Simulation summary

With r2SCAN, we obtain for Pd6AlSn2 (P-62m) an average partial charge on palladium by Bader partitioning of -0.56 e, an average partial charge on aluminum by Bader partitioning of 1.94 e and an average partial charge on tin by Bader partitioning of 0.70 e.

Calculations on Ir5Si2SnY2 (No. 127) with r2SCAN yield an abs. cross section per particle volume (small sphere in water, 400–700 nm) of 17 μm²/μm³ and an abs. cross section per particle volume (small sphere in water, 700–1350 nm) of 3.5 μm²/μm³.